Calculated properties

TiTa2NbO8 [C2/m] | DFT (PBEsol) (remark: doubtful: it includes the strain energy of another functional's geometry) | enthalpy of formation -2.8 eV per atom
Ag2CuClBr2 [P3m1] | HSE06 hybrid DFT | theoretical Eg^dir 1.784 eV
ordered Ge0.5Si0.5O2 [C2], -3.6% biaxial strain in the (001) plane | DFT (PBE) | me* 0.58 m_0
TaNbMoP3 [P3m1], +1% biaxial strain in the (0001) plane | DFT (PBEsol) | theoretical Eg 0.0 eV